First-principles data

Calculations on COOH* dissociation to COH* + O* at the (10-15) surface of ruthenium with RPBE//rev-vdW-DF2 yield an activation barrier relative to the adsorbed reactant of 1.38 eV.